First-principles data

## TiNi2Ge (space group P63/mmc), on the lattice of ZrNi2Ge
HSE06 results
DOS within ~0.2 eV of E_F: 0.622 states/eV per atom

## YFe2Zn (space group R3m)
PBEsol results
DOS within ~0.2 eV of E_F: 0.750 states/eV per atom
Fermi-surface average of v_F: 2.297 10⁵ m/s
spin polarization around the Fermi energy: -7.90 %
polycrystalline shear modulus in the Voigt-Reuss-Hill approximation: 49.02 GPa
modulus of elasticity (Hill average): 127.1 GPa
second-order elastic constant C11: 213.5 GPa

## PbSnGe₄ (space group Imm2, orthorhombic)
MGGAC results
DOS within ~0.2 eV of E_F: 0.074 states/eV per atom

## In₂PtPd (space group Fm3̄m, cubic)
LDA results
DOS within ~0.2 eV of E_F: 0.349 states/eV per atom
Fermi-surface average of v_F: 10.16 10⁵ m/s